When CuAlSiSe4 [I-4, tetragonal] (-1.5% biaxial strain in the (001) plane) is calculated with DFT-PBE, the cell length a is 5.437 Å, the c-axis lattice parameter is 10.85 Å, the calculated density is 4.497 g/cm3, the average nearest-neighbor distance is 2.351 Å, the shortest center-to-vertex distance in the Se coordination polyhedron is 2.318 Å and the d_max from Se to its first coordination shell is 2.440 Å. As measured, unstrained CuAlSiSe4 (tetragonal) has a density of 4.23 g/cm³.